First-principles data

wurtzite Al0.83Sc0.17N with Lu on 4.17% of the cation sites (stress-free, one quasi-random Al38Sc8Lu2N48 cell, uniform polarization reversal through the layered hexagonal structure) was studied in r2SCAN+rVV10 (remark: this method missed its lab check; real films switch at far lower fields), where its intrinsic coercive field from the path's steepest slope (forward) equals 20.8 MV/cm and its intrinsic coercive field from the path's steepest slope (backward) equals 20.7 MV/cm.
Within r2SCAN+rVV10, wurtzite AlN with Mg on 4.17% of the cation sites and Hf on 4.17% of the cation sites (stress-free, one quasi-random Al44Mg2Hf2N48 cell, uniform polarization reversal through the layered hexagonal structure) (remark: this method missed its lab check; real films switch at far lower fields) is found to have an intrinsic coercive field from the path's steepest slope (forward) of 26.4 MV/cm and an intrinsic coercive field from the path's steepest slope (backward) of 26.1 MV/cm.
Within r2SCAN+rVV10, polar orthorhombic (Pca21) HfO2 with uncompensated vacancies on 1.56% of the O sites ((001) film at -2% biaxial strain, Hf32O63 cell, uniform polarization reversal with oxygen crossing the cation planes, through Pbcm) (remark: this method missed its lab check; real films switch at far lower fields) is found to have an intrinsic coercive field from the path's steepest slope (forward) of 20.9 MV/cm and an intrinsic coercive field from the path's steepest slope (backward) of 21.2 MV/cm.
Zn and Nb co-doped wurtzite GaN (25% and 12.5% of cation sites, respectively) (zero external stress, single Ga30Zn12Nb6N48 SQS cell, concerted ferroelectric switching via layered hexagonal geometry) was studied in r2SCAN (remark: the same calculation in r2SCAN+rVV10 missed its lab check; real films switch at far lower fields), where its intrinsic coercive field from the path's steepest slope (forward) equals 25.7 MV/cm and its intrinsic coercive field from the path's steepest slope (backward) equals 25.4 MV/cm.
charge-compensated Y/Ti co-doped polar orthorhombic Hf0.5Zr0.5O2 (Pca2_1) with Y on 6.25% and Ti on 3.12% of cation sites and vacancies on 1.56% of O sites (unstressed, a single quasi-random Zr15Hf14Y2TiO63 supercell, uniform P reversal in which polar and spacer layers trade places) was studied in r2SCAN+rVV10 (remark: this method missed its lab check; real films switch at far lower fields), where its intrinsic coercive field from the path's steepest slope (forward) equals 9.4 MV/cm and its intrinsic coercive field from the path's steepest slope (backward) equals 8.2 MV/cm.
Mg-doped wurtzite ZnO with Mg on 50% of cation sites (uniform switching path through layered-hexagonal, (0001) film, ε_biax = +3%, one quasirandom Zn24Mg24O48 cell) was studied in LDA (remark: the same calculation in r2SCAN+rVV10 missed its lab check; real films switch at far lower fields), where its intrinsic coercive field from the path's steepest slope (forward) equals 5.0 MV/cm and its intrinsic coercive field from the path's steepest slope (backward) equals 5.1 MV/cm.
Within r2SCAN+rVV10, Pca2₁ Hf0.5Zr0.5O2 (film orientation (111), biaxial strain +3%, one Hf16Zr16O64 SQS, switching path: uniform, via Pbcm, oxygen through the cation planes) (remark: this method missed its lab check; real films switch at far lower fields) is found to have an intrinsic coercive field from the path's steepest slope (forward) of 16.2 MV/cm and an intrinsic coercive field from the path's steepest slope (backward) of 16.4 MV/cm.
Pca2₁ HfO2 (stress-free, uniform polarization reversal with the polar and spacer layers swapping roles) was studied in r2SCAN+rVV10 (remark: this method missed its lab check; another path to the same state is lower; real films switch at far lower fields), where its intrinsic coercive field from the path's steepest slope (forward) equals 17.2 MV/cm and its intrinsic coercive field from the path's steepest slope (backward) equals 17.3 MV/cm.